{"compound": "FeNi2Rh", "space_group": "I-4m2, tetragonal", "method": "r²SCAN", "mean Bader basin volume (Fe) [Å³]": 10.2, "mean Bader basin volume (Ni) [Å³]": 11.1, "mean Bader basin volume (Rh) [Å³]": 15.3}
{"compound": "La3CuZn3", "space_group": "Imm2", "method": "r²SCAN", "mean Bader basin volume (La) [Å³]": 26.3, "mean Bader basin volume (Cu) [Å³]": 20.7, "mean Bader basin volume (Zn) [Å³]": 24.1}